Computed values

compound; space group; case; method; calculated bandgap [eV]; measured
K3SbCl6; Fm-3m; -; HSE06@PBE; 4.2; -
LiBaGaP₂; I4̄m2, no. 119; -1% uniaxial strain along [001]; HSE06@PBE; 1.0; -
Pd3NiGe2Si2; Pm; +2% biaxial strain in the (001) plane, other dimensions held; GGA-PBE; 0.0; -
NaLiS₂; P3m1, no. 156; +1% biaxial strain in the (0001) plane; HSE06@PBE; 2.3; -
Si2N2O; Cmc21; +1% uniaxial strain along [100]; r2SCAN+rVV10; 5.4; -
Co₆HfZr₂Si₆; C2/m, no. 12; +0.8% biaxial strain in the (001) plane; r²SCAN; 0.0; -
MgZn₄Se₂Te₃; I4̄m2, no. 119; -; LDA; 1.0; -
Zn₄WO₇; F4̄3m, no. 216; +2% biaxial strain in the (111) plane; HSE06@PBE; 4.5; -
WMoAl₁₀; P312, no. 149; +4.5% shear strain between [11-20] and [1-100]; GGA-PBE; 0.0; -
CuPt-ordered InGaP₂; R3m, no. 160; -; SCAN; 0.8; band gap = 1.85 eV (CuPt-ordered, 298 K, ordered alloy, smallest gap observed)
Ti₂Ta₃Nb₃C₄; P3m1, no. 156; -; PW91+SOC; 0.0; -
Ti₂W₂Cu; Cm, no. 8; +1% uniaxial strain along [010]; GGA-PBEsol; 0.0; -